First-principles data

* SrHfV2O8 (001) (C2/m, #12), outermost layer a half-occupied layer of Sr, subsurface O: r2SCAN isotropic part of the surface stress tensor (positive for tension) -0.3 N/m
* ThCr2Si2-type LaIr2Si2 (001), outermost layer a half-occupied layer of La, subsurface Si: r2SCAN isotropic part of the surface stress tensor (positive for tension) 1.2 N/m
* dimolybdenum trisulfide (10-1) (P21/m, #11), outermost layer S, subsurface S and MoS: r2SCAN isotropic part of the surface stress tensor (positive for tension) 0.8 N/m
* double perovskite lanthanum zinc titanate (001), outermost layer a half-occupied layer of La2O2, subsurface 2 O, ZnTi, 2 O and La2O2: r2SCAN isotropic part of the surface stress tensor (positive for tension) -0.4 N/m
* NbRh (100) (Pmma, #51), outermost layer NbRh, subsurface NbRh: r2SCAN isotropic part of the surface stress tensor (positive for tension) 4.1 N/m
* LiFe6Ge4 (01-12) (R-3m, #166), outermost layer a half-occupied layer of Li, subsurface Fe: r2SCAN isotropic part of the surface stress tensor (positive for tension) 1.5 N/m
* indium monosulfide (010) (Pnnm, #58), outermost layer S, subsurface In: r2SCAN isotropic part of the surface stress tensor (positive for tension) 0.8 N/m
* KAgF4 (I4/mcm), (100) surface, ending in 2 F over KAg: r2SCAN isotropic part of the surface stress tensor (positive for tension) 0.0 N/m